Compound	Space group	Case	Method	Remark	Result
GaS (gallium(II) sulfide)	R-3m	chromium substitutional on sulfur (Cr_S), 25% Cr	rVV10	-	length of lattice vector a 3.613 Å; lattice parameter c 22.01 Å; mean distance between the dopant and its 3 nearest neighbours 2.207 Å; ΔV_atom/V_atom -7.672 %
wolframite indium tantalate	P2/c	phosphorus substitutional on oxygen (P_O) (next to 1 In and 2 Ta), 6.25% P	DFT-PBEsol	doubtful: the cell isn't fully relaxed	total spin moment per cell 1 Bohr magnetons; largest on-site spin moment 0.360 Bohr magnetons
CaGeZn	P63/mmc	neutral calcium vacancy (V_Ca), 24-atom cell, from the pure elements	DFT-HSE06	doubtful: it includes the strain energy of another functional's geometry	formation energy E_f 3.47 eV
ordered In0.4Al0.6N	R3m	neutral aluminum vacancy (V_Al) (site 2 of 3), 40-atom cell	DFT-PBEsol	doubtful: the cell isn't fully relaxed	calculated largest energy gap near the Fermi level 0.511 eV; calculated E_gap (HOMO-LUMO) 0.000 eV